DFT results

1. surface step MoO2Cl2* + H* → MoO2Cl* + HCl* on the (111) face of molybdenum: harmonic transition-state theory on RPBE//rev-vdW-DF2 (remark: probably too high; only an estimate, as no saddle converged; a reactant or product has no intact minimum) log10 of the forward reaction rate per site in s⁻¹ at unit coverages and 200 °C -11.5, log10 of the forward reaction rate per site in s⁻¹ at unit coverages and 300 °C -6.8, log10 of the forward reaction rate per site in s⁻¹ at unit coverages and 400 °C -3.5
2. surface step CH3C(CH)CHC(CH3)CH2O* + O* → CH3C(C)CHC(CH3)CH2O* + OH* on the (0001) face of ruthenium: harmonic transition-state theory on r²SCAN+rVV10//rev-vdW-DF2 (remark: the same calculation in rev-vdW-DF2 missed its lab check on barriers) log10 of the forward reaction rate per site in s⁻¹ at unit coverages and 200 °C -2.2, log10 of the forward reaction rate per site in s⁻¹ at unit coverages and 300 °C 0.6, log10 of the forward reaction rate per site in s⁻¹ at unit coverages and 400 °C 2.5, log10 of the backward rate constant in site⁻¹ s⁻¹ at 300 °C and unit coverages 3.4